Calculated properties

hybrid DFT (HSE06) gives a nearest-neighbor Zn_Si–Zn_Si pair in diamond cubic Si (space group Fd3̄m, cubic) (charge +1, spin 1/2, about C2h symmetry, nucleus: Si with 3 Si at 2.33 to 2.36 Å and 1 Zn at 2.41 Å, 4.05 Å from the atom with the most spin, mean of 4 alike) (remark: probably depends on the cell's size; sensitive to the k-mesh) a net spin on the atom (in its Voronoi cell) of 0.037 electrons, a net s spin on the atom (in its PAW sphere) of 0.001 electrons, a net p spin on the atom (in its PAW sphere) of 0.016 electrons and a net d spin on the atom (in its PAW sphere) of 0.001 electrons.